Crystal; Case; Method; Remark; Result
the reaction Hacac* → acac* + H* on Ru/Si-terminated CsCl-type RuSi(110); Hacac: acetylacetone (enol), acac: acetylacetonate; r2SCAN+rVV10//rev-vdW-DF2; the same calculation in rev-vdW-DF2 missed its lab check; "E_TS − E_IS, with the adsorbed reactant as initial state 0.71 eV; apparent activation energy relative to the gas-phase reactant -0.23 eV"
surface reaction CH₂OH_ads → CH₂_ads + OH_ads on Al₃Ti(110), Al termination; -; RPBE//rev-vdW-DF2; -; E_TS − E_IS, with the adsorbed reactant as initial state 0.77 eV
ring-opening reaction of cyclo[CCHCHCHCHCH]* to adsorbed CHCHCHCHCCH over Mo(111); -; RPBE//rev-vdW-DF2; -; E_TS − E_IS, with the adsorbed reactant as initial state 0.60 eV
transfer of one hydrogen atom from adsorbed Mo(NH₂)I₄ to the Mo/N-terminated β-Mo₂N(001) surface to leave adsorbed Mo(NH)I₄; -; optB88-vdW//rev-vdW-DF2; the same calculation in rev-vdW-DF2 missed its lab check; E_TS − E_IS, with the adsorbed reactant as initial state 1.23 eV
cleavage of Al(C₂H₅)₃* into Al(C₂H₅)₂* and C₂H₅* on the aluminum-terminated (001) face of theta-CuAl₂ already bearing 4.1 adsorbed C₂H₅ per square nanometer; 1.46 nm² cell; r2SCAN+rVV10//rev-vdW-DF2; "the same calculation in rev-vdW-DF2 missed its lab check on clean surfaces' barriers; the surface itself rearranges; the layer rearranges into a higher form than its reference, and a lower one may exist; getting through the layer probably has a higher barrier"; E_TS − E_IS, with the adsorbed reactant as initial state 0.34 eV
splitting of surface-bound BO into adsorbed boron and oxygen atoms on W(110); -; r2SCAN+rVV10//rev-vdW-DF2; the same calculation in rev-vdW-DF2 missed its lab check; E_TS − E_IS, with the adsorbed reactant as initial state 1.02 eV
reaction Al(CH3CH(CH2)CH3)2(iPr-amd)* → Al(CH3CH(CH2)CH3)2* + iPr-amd* on Al/Co-terminated CoAl(110); iPr-amd: N,N'-diisopropylacetamidinate; rev-vdW-DF2; this method missed its lab check; "E_TS − E_IS, with the adsorbed reactant as initial state 0.52 eV; apparent activation energy relative to the gas-phase reactant -0.96 eV"
C₂H₅ dissociation into CH₃ and CH₂ on the Si-terminated (011) surface of IrSi (lattice axes b < a < c); -; r2SCAN+rVV10//rev-vdW-DF2; the same calculation in rev-vdW-DF2 missed its lab check; E_TS − E_IS, with the adsorbed reactant as initial state 2.00 eV
step Ir(CH₃NC(CH₃)NCH₂)* → Ir* + CH₃NC(CH₃)NCH₂* on the Al/Ir-terminated IrAl(110) surface; -; optB88-vdW//rev-vdW-DF2; "the same calculation in rev-vdW-DF2 missed its lab check; the barrier may be too low, as DFT didn't follow the whole path"; E_TS − E_IS, with the adsorbed reactant as initial state 0.91 eV
CCHCHCO(a) → CCHCHC(a) + O(a) on the Rh(211) facet; -; optB88-vdW//rev-vdW-DF2; the same calculation in rev-vdW-DF2 missed its lab check; E_TS − E_IS, with the adsorbed reactant as initial state 1.05 eV
reaction Ta(CH3C(CH2)(CH3)N)(N(CH3)2)3* → Ta(N(CH3)2)3* + CH3C(CH2)(CH3)N* on Al-terminated Al3Ta(110); -; rev-vdW-DF2; this method missed its lab check; E_TS − E_IS, with the adsorbed reactant as initial state 2.18 eV
reaction TaH(Cp)* → Ta(Cp)* + H* on N-terminated ε-TaN(10-11); -; r2SCAN+rVV10//rev-vdW-DF2; the same calculation in rev-vdW-DF2 missed its lab check; E_TS − E_IS, with the adsorbed reactant as initial state 0.60 eV
reaction IrO(hfac)* → Ir(hfac)* + O* on Ir(211); hfac: hexafluoroacetylacetonate; rev-vdW-DF2; this method missed its lab check; E_TS − E_IS, with the adsorbed reactant as initial state 0.67 eV
the reaction MoH(Cp)* → Mo(Cp)* + H* on Si-terminated Mo3Si(110); -; optB88-vdW//rev-vdW-DF2; the same calculation in rev-vdW-DF2 missed its lab check; E_TS − E_IS, with the adsorbed reactant as initial state 0.36 eV
cyclo[CH(SiH)CHCHCHCH]* → cyclo[CH(Si)CHCHCHCH]* + H* on the Si-terminated (111) surface of CoSi₂; -; optB88-vdW//rev-vdW-DF2; the same calculation in rev-vdW-DF2 missed its lab check; E_TS − E_IS, with the adsorbed reactant as initial state 0.92 eV
bond scission in HCHO* yielding CH₂* + O* on hexagonal MoSi₂(10-11) terminated by Si atoms; -; rev-vdW-DF2; this method missed its lab check; "E_TS − E_IS, with the adsorbed reactant as initial state 0.98 eV; apparent activation energy relative to the gas-phase reactant -0.93 eV"
Al(CH₃CH(CH₂)CH₃)3Cl* → Al(CH₃CH(CH₂)CH₃)2Cl* + CH₃CH(CH₂)CH₃* on the Al/Rh-terminated RhAl(110) surface; -; RPBE//rev-vdW-DF2; -; E_TS − E_IS, with the adsorbed reactant as initial state 0.39 eV
dissociation of adsorbed SiClI₃ into adsorbed SiI₃ and an adsorbed Cl atom on Ni-terminated δ-Ni₂Si(100) (axes b < a < c); -; rev-vdW-DF2; "this method missed its lab check; DFT didn't follow the whole path"; "E_TS − E_IS, with the adsorbed reactant as initial state 0.12 eV; apparent activation energy relative to the gas-phase reactant -1.78 eV"
the reaction Ru(C2H5)Cp(CO)2* → Ru(C2H5)(CO)2* + (Cp)* on Ru(0001); -; RPBE//rev-vdW-DF2; DFT didn't follow the whole path; "E_TS − E_IS, with the adsorbed reactant as initial state 0.68 eV; apparent activation energy relative to the gas-phase reactant 0.33 eV"
Pt(CH₃)(CO) dissociation into Pt(CH₃) and CO on the Si-terminated (011) surface of PtSi (lattice axes b < a < c); -; r2SCAN+rVV10//rev-vdW-DF2; "the same calculation in rev-vdW-DF2 missed its lab check; a pose with a barely broken bond is lower"; E_TS − E_IS, with the adsorbed reactant as initial state 1.14 eV
the reaction CH2NH2* → CH2NH* + H* on N/Ti-terminated TiN(100); -; r2SCAN+rVV10//rev-vdW-DF2; the same calculation in rev-vdW-DF2 missed its lab check; E_TS − E_IS, with the adsorbed reactant as initial state 1.25 eV
*SiBrCl₃ → *SiCl₃ + *Br on Mo₅Si₃(110) (Si-terminated); -; r2SCAN+rVV10//rev-vdW-DF2; "the same calculation in rev-vdW-DF2 missed its lab check; DFT didn't follow the whole path"; "E_TS − E_IS, with the adsorbed reactant as initial state 0.53 eV; apparent activation energy relative to the gas-phase reactant 0.06 eV"
W(CO)₆* dissociation to W(CO)₅* + CO* on Si-terminated WSi₂(112) (tetragonal phase); -; r2SCAN+rVV10//rev-vdW-DF2; "the same calculation in rev-vdW-DF2 missed its lab check; the barrier may be far too high, as the path may not begin at the reactant's lowest pose"; "E_TS − E_IS, with the adsorbed reactant as initial state 0.18 eV; apparent activation energy relative to the gas-phase reactant -0.75 eV"
the reaction cyclo[CH(SiCl)CHCHCHCH]* → (Cp)* + SiCl* on Ni/Si-terminated NiSi(010) (axes b < a < c); -; r2SCAN+rVV10//rev-vdW-DF2; the same calculation in rev-vdW-DF2 missed its lab check; E_TS − E_IS, with the adsorbed reactant as initial state 0.79 eV
dissociation of cyclic CH(SiCl)CHCHCHCH* into (Cp)* + SiCl* on Si-terminated NbSi₂(10-12); -; optB88-vdW//rev-vdW-DF2; "the same calculation in rev-vdW-DF2 missed its lab check; the barrier may be too low, as DFT didn't follow the whole path"; E_TS − E_IS, with the adsorbed reactant as initial state 0.49 eV